DFT results

Calculations on interstitial Zn in beta-Si3N4 in P63/m (charge +2) with r2SCAN meta-GGA (remark: rough, as an atom is too loosely held to be harmonic) yield a force constant k of the Zn–N stretch (3 nearest N atoms) of 1.0 eV/Å².